compound; symmetry; case; method; average volume per atom [Å³ per atom]
Cd3HgS2Se2; R3m; -; Stillinger-Weber (force field); 26.3
monoclinic Ti3MoSi4; Pm; under biaxial strain of -4.5% in the (001) plane; DFT-PBEsol; 13.7
trigonal CaPdPO6; P312; under biaxial strain of -2.4% in the (0001) plane; PET-OMat-S (machine-learned potential); 11.4
Ge2Te5; C2/m; -; DFT-r2SCAN; 33.3